First-principles data

compound & symmetry & system & expt. & theory & remark & result \\
\hline
K$_2$HgO$_2$ & I4/mmm & (110) biaxial strain, ε$_∥$ = -3%, ε$_⊥$ = 0 & - & GGA-PBEsol & - & mean in-plane stress (negative in compression) -3.690 GPa \\
CsTlTiBr$_6$ & P3m1 & - & - & HSE06 & - & computed minimum vertical band gap 2.680 eV \\
rutile (titanium dioxide) & - & -2% (001) biaxial strain & unstrained TiO2 (rutile, P42/mnm): smallest direct gap 3.2 eV & PW91 & - & computed minimum vertical band gap 1.796 eV \\
ordered Sn$_{0.5}$Ge$_{0.5}$S & P4/mmm & - & - & GGA-PBE & doubtful & isotropic shear modulus μ (Hill approximation) 36.86 GPa; Young's modulus (Voigt–Reuss–Hill average) 91.19 GPa; single-crystal elastic constant C11 103.4 GPa; single-crystal elastic constant C12 55.02 GPa; single-crystal elastic constant C13 14.28 GPa; single-crystal elastic constant C33 146.0 GPa \\
Ta$_2$Nb$_3$VN$_6$ & P3m1 & +3% [1$\bar{1}$00] uniaxial strain & - & GGA-PBEsol & - & volume 10 Å3/atom \\
ordered Sn$_{0.5}$Ge$_{0.5}$S$_2$ & I$\bar{4}$ & +0.8% [100] uniaxial strain & - & GGA-PBEsol & - & lattice constant c 9.337 Å; theoretical density 3.460 g cm⁻³; average nearest-neighbour interatomic distance 2.255 Å; shortest S–X distance (X in the first shell) 2.223 Å; longest S bond length in the first coordination shell 2.419 Å; average strain perpendicular to the loading direction -0.147 % \\
W$_2$MoO$_9$ & P4/mmm & at a pressure of 3 GPa & - & MACE-MPA-0 (machine-learned potential) & - & volume 14 Å3/atom \\
germanium dioxide (GeO$_2$) & Fm$\bar{3}$m & - & GeO2 (amorphous): density 3.62 g/cm³ & LDA & - & theoretical density 6.543 g cm⁻³; average nearest-neighbour interatomic distance 2.051 Å; lattice parameter a 4.736 Å; d$_{min}$(Ge–any atom) 2.051 Å \\
ordered Mg$_{0.25}$Zn$_{0.75}$Se & Pm & - & - & MACE-MPA-0 (machine-learned potential) & - & formation enthalpy -0.8 eV atom⁻¹ \\
HfSnO$_4$ & Cmmm & +0.8% (001) biaxial strain & - & PBE0@PBE & - & computed E$_{gap}$ 4.8 eV \\
K$_3$ScF$_2$Cl$_4$ & I4/mmm & - & - & GGA-PBE & - & formation enthalpy -2.4 eV atom⁻¹ \\
IrCu & P$\bar{6}$m2 & +0.75% (0001) biaxial strain & - & GGA-PBE & - & min. optical phonon freq. at Γ (imag. as negative) 98.68 cm⁻¹ \\
SiGe & Pmma & - & - & GW (G0W0 from PBE) & - & computed minimum vertical band gap 0.860 eV \\
ordered Hf$_{0.5}$Ti$_{0.5}$O$_2$ & I$\bar{4}$m2 & - & - & LDA & - & computed minimum vertical band gap 2.539 eV \\
InBPSb & R3m & at a pressure of 3 GPa & - & GGA-PBEsol & - & relative volume variation -3.549 % \\
YScN$_2$ & P3m1 & - & - & PET-MAD-S 1.6 (machine-learned potential) & - & bulk modulus 164 GPa \\
ordered AlAs$_{0.5}$Sb$_{0.5}$ & F$\bar{4}$3m & - & - & GGA-PBE & - & harmonic mean of the directional hole effective masses 0.192 m_0 \\
ordered Hg$_{0.5}$Zn$_{0.5}$Se & P$\bar{3}$m1 & - & - & PET-OMAD-S+D3(BJ) (machine-learned potential) & without LO-TO splitting & ω$_{max}$(Γ) 201 cm⁻¹ \\
GaScAl2O6 & Imm2 & - & - & HSE06 & - & computed minimum vertical band gap 4.466 eV \\
ordered Ge$_{0.5}$Sn$_{0.5}$TaC & P3m1 & +1% (0001) biaxial strain & - & GGA-PBE & - & volume 18 Å3/atom \\
LaNbS$_4$ & Cm & - & - & GGA-PBE & doubtful: it includes the strain energy of another functional's geometry & formation enthalpy -1.2 eV atom⁻¹ \\
Ge3C & R3m & at 4 GPa & - & GGA-PBE & - & relative volume variation -4.395 % \\
In2GaAlS6 & Cm & - & - & GGA-PBEsol & - & formation enthalpy -0.7 eV atom⁻¹ \\
LaYAl2O6 & I-42m & -4.5% uniaxial strain along [001] & - & r²SCAN & - & m$_e$* 0.63 m_0 \\